Simulation summary

When WZnPb2O6 in I4/m (at a pressure of 3 GPa) is calculated with PBEsol, the volume is 12.4 Å³/atom.